Calculated properties

DFT-r2SCAN gives an In atom (bonded to 6 O; 3.40 Å from the defect) at interstitial H (charge -1; as H on metal; nearest metals In at 1.8 Å, In at 2.0 Å, In at 3.3 Å, Zn at 3.4 Å and Ga at 3.4 Å) in low-density amorphous structure of InGaZnO$_{4}$ at 5.53 grams per cubic centimetre (remark: not checked against measurements; a learned potential made the glass; usually not the lowest form at this charge; without the cell's charged background, about 0.2 eV higher per unit of positive charge; with the core hole its sign may differ) an initial-state In 1s core-level shift (CLS) from the mean In binding energy in the defect-free film of -0.21 eV and a ΔE$_{B}$(In 1s, initial state) with respect to the same site in the defect-free cell of -0.08 eV.